## Ca4NSbBr2 in I-4m2, No. 119, at 1 GPa
GGA-PBEsol results
volume strain εV: -2.388 %

## WC-type niobium nitride, at 6 GPa
GGA-PBEsol results
volume strain εV: -1.697 %

## TaVN2 in P-6m2, at 12 GPa
r2SCAN meta-GGA results
volume strain εV: -3.206 %

## IrCo3GeSi3 in R3, at 2.5 GPa
GGA-PBEsol results
volume strain εV: -1.022 %

## GeSi2C2 in R3m, at 1 GPa
rev-vdW-DF2 results
volume strain εV: -0.994 %

## ZrHf5N6 in P-6m2, No. 187, at 8 GPa
r2SCAN meta-GGA results
volume strain εV: -2.652 %

## CuGaOTe in P3m1, at 1.5 GPa
GGA-PBEsol results
volume strain εV: -2.000 %

## GaAlP2 in P3m1, at 10 GPa
DFT-LDA results
volume strain εV: -8.780 %

## AlInZn3O6 in R3m, No. 160, at 7.5 GPa
GGA-PBEsol results
volume strain εV: -4.699 %

## MgZnSSe in P3m1, at 3 GPa
r2SCAN meta-GGA results
volume strain εV: -4.307 %

## TiAlGeN in P-6m2, No. 187, at 3 GPa
rev-vdW-DF2 results
volume strain εV: -5.833 %

## SnHf2O6 in P-3m1, No. 164, at 10 GPa
GGA-PBEsol results
volume strain εV: -3.672 %

## InTi2C MAX phase, at 12 GPa
GGA-PBEsol results
volume strain εV: -7.026 %

## HfSnO4 in I41/a, at 4 GPa
r2SCAN meta-GGA results
volume strain εV: -1.899 %

## B6N5P in R32, No. 155, at 1 GPa
rev-vdW-DF2 results
volume strain εV: -2.982 %

## GeSb2Se2Te2 in R-3m, No. 166, at 2 GPa
GGA-PBEsol results
volume strain εV: -3.210 %

## SnGe5N8 in R-3m, No. 166, at 8 GPa
DFT-LDA results
volume strain εV: -3.032 %

## Bi2TiAlO6 in P4/mmm, at 6 GPa
r2SCAN meta-GGA results
volume strain εV: -2.799 %

## Nb2TaZrN4 in R-3m, No. 166, at 4 GPa
GGA-PBEsol results
volume strain εV: -1.220 %

## Al3Ga4InSb8 in R3m, No. 160, at 4 GPa
GGA-PBEsol results
volume strain εV: -6.492 %

## Ti4HfSe10 in P-3m1, No. 164, at 4.5 GPa
PBE+D3(BJ) results
volume strain εV: -7.919 %

## TaZrCSi in R3m, No. 160, at 16 GPa
GGA-PBE results
volume strain εV: -7.532 %

## SnGeO4 in P321, at 1 GPa
r2SCAN meta-GGA results
volume strain εV: -2.817 %

## RuH3 in R-3c, at 8 GPa
GGA-PBE results
volume strain εV: -8.408 %

## NbTiPb2O6 in P4/mmm, No. 123, at 2.5 GPa
GGA-PBEsol results
volume strain εV: -1.274 %

## CdI2-type platinum diselenide, at 2 GPa
PBE+D3(BJ) results
volume strain εV: -2.840 %

## SnZn3O4 in P3m1, at 8 GPa
GGA-PBEsol results
volume strain εV: -6.436 %

## Al2Ga3Sb5 in R3m, No. 160, at 3 GPa
GGA-PBE results
volume strain εV: -5.490 %

## Ca2HfZrS6 in R3, at 2 GPa
GGA-PBE results
volume strain εV: -2.749 %

## NbSi4C3Ge2 in P3m1, No. 156, at 12 GPa
GGA-PBEsol results
volume strain εV: -7.356 %

## BiMgBaCl in P4/nmm, No. 129, at 1.5 GPa
GGA-PBEsol results
volume strain εV: -5.103 %

## V2OTeI2 in P4mm, No. 99, at 2 GPa
r2SCAN+rVV10 results
volume strain εV: -5.029 %